Computed values

crystal, space group, theory, remark, formation energy per atom [eV per atom]
ZnGe2O5, P-1, DFT-PBEsol, -, -1.7
Cd5Hg3Se6Te2, R3m, optPBE-vdW, doubtful: it includes the strain energy of another functional's geometry, -0.4